| Formula | Symmetry | Theory | CBM effective mass [m_e] |
|---|---|---|---|
| hexagonal NaRbCsAs | P63mc | r²SCAN+rVV10 | 0.18 |
| trigonal Nb3Cl8 | P-3m1 | r²SCAN+rVV10 | 6.80 |
| monoclinic W3Sr5O14 | Cc | r2SCAN | 1.80 |
| monoclinic ZrLiKSe3 | P21/m | r²SCAN+rVV10 | 0.88 |